Computed values

- Hg3Zn2Te5 (I-4m2), (100) surface, 6.7 Å film: DFT-HSE06 ionization potential 5.38 eV
- Li3Ba2NbN4 (C2/c), (001) surface, 4.8 Å thick layer: DFT-HSE06 ionization potential 2.83 eV
- CsCdInP2 (C2/m), (100) surface, 20.5 Å thick layer: r2SCAN+SOC ionization potential 3.69 eV
- NbCrTe5 (P21/m), (010) surface, 9.3 Å thick layer: DFT-HSE06 ionization potential 5.13 eV
- NiTi2O5 (Cmcm), (001) surface, 14.8 Å thick layer: r2SCAN+rVV10 ionization potential 5.04 eV
- Hf2SSe3 (Pmn21), sheet, thickness of 3 layers: r2SCAN+D3(BJ) (remark: doubtful) ionization potential 5.83 eV
- In5GaP6 (C2), (100) surface, 12.3 Å thick layer: DFT-PBEsol ionization potential 5.18 eV
- AgBO2 (C2/c), (001) surface, 3.8 Å thick layer: DFT-r2SCAN ionization potential 6.46 eV
- CdSnO3 (R3c), (11-20) surface, 11.1 Å thick layer: r2SCAN+D3(BJ)-ATM ionization potential 6.74 eV
- Mg2Cd2STe3 (Cm), (010) surface, 4.4 Å film: r2SCAN+D4 ionization potential 6.07 eV
- Ba3ZnN2O (P4/mmm), (110) surface, 11.5 Å thick layer: DFT-PBEsol ionization potential 2.35 eV
- MgBeSn2As4 (I-4), (100) surface, 14.4 Å thick layer: HISS ionization potential 5.10 eV
- InGaAlP3 (Cc), (010) surface, 17.8 Å thick layer: DFT-r2SCAN ionization potential 5.55 eV
- BaZnSn (P63/mmc), (11-20) surface, 4.6 Å thick layer: GAM ionization potential 2.97 eV
- K2Ag2GeSe4 (Fddd), (010) surface, 13.7 Å thick layer: DFT-PBEsol ionization potential 5.07 eV
- InP (P42/mnm), (100) surface, 14.3 Å thick layer: DFT-r2SCAN ionization potential 5.49 eV; vs experiment: InP (F-43m): ionisation energy = 5.65 eV ((100) face, cleaned and annealed surface, UV photoemission)
- Ga2Ge2O7 (C2/m), (010) surface, 12.8 Å thick layer: DFT-r2SCAN ionization potential 8.21 eV
- CdZn3S3Se (Cm), (010) surface, 7.8 Å thick layer: N12-SX ionization potential 6.60 eV
- Ga3Al2As4Sb (Cm), (010) surface, 4.1 Å thick layer: DFT-r2SCAN ionization potential 5.53 eV
- LiBaBi (P63/mmc), (11-20) surface, 7.5 Å thick layer: revTPSS ionization potential 3.28 eV
- In3P2As (C2), (100) surface, 12.6 Å thick layer: PBEsol+D3 ionization potential 4.98 eV
- Rb2N3I (P4/mbm), (100) surface, 15.5 Å thick layer: DFT-HSE06 ionization potential 5.99 eV
- Ge2AlTaO6, Bi substituting for Ge in a sheet, 1 in 6: DFT-PBEsol (remark: doubtful) ionization potential 3.40 eV
- HfSn2GeO8 (Cmmm), (010) surface, 10.0 Å film: DFT-r2SCAN ionization potential 7.44 eV